Computed values

rSCAN gives tetragonal Mn2PdFeN in P4/mmm, #123 (remark: doubtful) an E_form of -0.39 eV per atom.
HSE06+D3(BJ) gives rhombohedral C4Cl3CoO4Pb in R3, #146 a calculated bandgap of 3.47 eV.